Crystal & Symmetry & Method & Heat of formation [eV per atom] \\
\hline
PdZnF$_5$ & C2/c & r2SCAN & -1.89 \\